Simulation summary

hydroxylated (0001) surface of hexagonal La$_2$O$_3$ with 10.0 OH groups per nm², F atom (bonded to 3 La of the surface) of reacted XeF2 (split into Xe (with no bond to the surface) and 2 × F (on La)), adsorbed at a surface density of 0.83 × 10¹⁴ per cm²
functional: HSE06 ΔSCF on r2SCAN+rVV10 geometries
remark: not checked against measurements; one of several forms of this termination; the surface is metastable, as it has a lower form; other products may be lower; a little less sure, as it converged slowly
F 1s binding energy minus that of F bonded to Xe in gaseous XeF$_2$: -3.88 eV

H/Ru(0001) (1 ML, fcc hollow), F atom (bonded to C; one of 3 alike) of intact adsorbed CF3, adsorbed at a surface density of 0.99 × 10¹⁴ per cm²
functional: RPBE ΔSCF on r2SCAN+rVV10 geometries
remark: not checked against measurements; at best metastable, as a reacted form is lower
ΔBE(F 1s) vs. F bonded to H in HF(g) (adsorbate-free surface work function Φ added): -3.52 eV

tetragonal SrTiO3 (I4/mcm), Al on Ti's site next to F on O's site, charge 0, on the O site with 2 Ti at 1.96 Å and 4 Sr at 2.76 Å, atom: F with 1 Al at 1.95 Å, 1 Ti at 2.21 Å and 4 Sr at 2.71 to 2.84 Å, part of the defect
functional: r2SCAN ΔSCF
remark: such values missed their lab check, which had only other elements
F 1s core-level shift with respect to F_O in the +1 charge state: 0.14 eV
initial-state contribution to the F 1s core-level shift relative to substitutional F on the O site in charge state +1: -0.02 eV
final-state relaxation contribution to the F 1s BE shift (reference: F on the O sublattice at charge +1): 0.16 eV

NH/TiN(111) (1 ML, bulk-continuation N sites), F atom (in ClF, which has no bond to the surface; bonded to Cl) of reacted ClF3 (split into ClF2 (on Ti) and F (on Ti)), adsorbed at a surface density of 1.08 × 10¹⁴ per cm²
functional: RPBE ΔSCF on r2SCAN+rVV10 geometries
remark: not checked against measurements; an idealized termination; other products may be lower; a charge-transfer final state, so the main line may lie higher
ΔE$_B$(F 1s) + Φ(adsorbate-free surface), relative to the average over 3 F bonded to Cl in gaseous ClF$_3$: -6.74 eV